DFT results

[PET-OMat-S (machine-learned potential)] ordered TaSi0.5Ge0.5 (Pmm2), neutral missing Ta atom (next to 4 Ge, 2 Si and 6 Ta), 32-atom host supercell, chemical potentials taken from the elemental phases: formation energy = 1.64 eV
[DFT-PBE] GeSi7 (Amm2), neutral Li interstitial, 32-atom cell, Si-rich (remark: doubtful: it includes the strain energy of another functional's geometry): formation energy = 0.29 eV